DFT results

Task: estimate the LDA+SOC result for fluorite-type AuIn2 ((001) in-plane biaxial strain of -2%).
Answer: density of states within about 0.2 eV of the Fermi level 0.346 states/eV per atom and mean Fermi velocity 10.95 10⁵ m/s

Q: What does DFT (PBE) give for C54 TiSi2 in Fddd, orthorhombic (-1.5% [010] uniaxial strain)?
A: The density of states within about 0.2 eV of the Fermi level is 0.370 states/eV per atom, the energy relative to the unstrained cell is 3.317 meV/atom and the uniaxial stress, positive in tension is -4.946 GPa.

Task: estimate the DFT (PBE) result for IrCuAl3 in P3m1.
Answer: density of states within about 0.2 eV of the Fermi level 0.203 states/eV per atom

Q: What does DFT (PBEsol) give for WGeC2 in P3m1?
A: The density of states within about 0.2 eV of the Fermi level is 0.230 states/eV per atom, the mean Fermi velocity is 5.344 10⁵ m/s, the shear modulus (Hill average) is 95.29 GPa, the Young's modulus (Hill average) is 247.7 GPa, the elastic constant C11 is 354.1 GPa and the elastic constant C12 is 124.5 GPa.

Q: What does DFT (PBE) give for tetragonal TaAl2 in I4/mmm, tetragonal?
A: The density of states within about 0.2 eV of the Fermi level is 0.640 states/eV per atom and the mean Fermi velocity is 5.125 10⁵ m/s.

Q: What does LDA (VWN) give for W2Al3 in I4/mmm?
A: The density of states within about 0.2 eV of the Fermi level is 0.499 states/eV per atom.

Task: estimate the r2SCAN meta-GGA result for cubic TaNbMo2 in Fm-3m, cubic.
Answer: density of states within about 0.2 eV of the Fermi level 0.608 states/eV per atom, mean Fermi velocity 7.613 10⁵ m/s, shear modulus (Hill average) 79.15 GPa, Young's modulus (Hill average) 213.4 GPa, elastic constant C11 398.9 GPa and elastic constant C12 152.0 GPa

Task: estimate the SCAN result for B20 ReSi.
Answer: density of states within about 0.2 eV of the Fermi level 0.615 states/eV per atom

Q: What does DFT (PBEsol) give for AlB2-type YB2 in P6/mmm, hexagonal ((10-10) in-plane biaxial strain of +1.5%, no out-of-plane cell relaxation)?
A: The density of states within about 0.2 eV of the Fermi level is 0.337 states/eV per atom, the mean Fermi velocity is 5.988 10⁵ m/s, the Drude plasma energy (mean over directions) is 5.220 eV, the resistivity times mean free path, ρλ (mean over directions) is 11.36 10⁻¹⁶ Ω m², the energy relative to the unstrained cell is 7.307 meV/atom and the mean in-plane stress, positive in tension is 6.309 GPa.

Task: estimate the r2SCAN meta-GGA result for cubic HfTiSi in F-43m, cubic (remark: doubtful: the run may have ended in a false, metastable or unconverged electronic or spin state).
Answer: density of states within about 0.2 eV of the Fermi level 2.305 states/eV per atom, mean Fermi velocity 1.733 10⁵ m/s and largest spin moment on one atom 0.000 μB

Task: estimate the DFT (PBE) result for kotulskite (PdTe) (pressurized to 2 GPa).
Answer: density of states within about 0.2 eV of the Fermi level 0.486 states/eV per atom and mean Fermi velocity 5.878 10⁵ m/s

Q: What does DFT-LDA give for L12 YIn3 ((001) in-plane biaxial strain of +1%)?
A: The density of states within about 0.2 eV of the Fermi level is 0.439 states/eV per atom, the mean Fermi velocity is 7.200 10⁵ m/s, the energy relative to the unstrained cell is 2.025 meV/atom and the mean in-plane stress, positive in tension is 1.404 GPa.